Simulation summary

Formula	Symmetry	Case	Functional	ρ [g/cc]	Cohesive energy [eV/atom]	experimental value
SeO2	Pbcm	no spin	r2SCAN+rVV10	4.40	3.52	SeO2 (selenolite, tetragonal, P42/mbc): density 4.161 g/cm³ (299 K, X-ray diffraction)